Simulation summary

Q: What does PBEsol give for CaLa2RhS2O4 (P-1)?
A: The volume is 17 Å³ per atom.

Task: estimate the PBEsol result for BaNi2Si (R-3m).
Answer: volume 19 Å³ per atom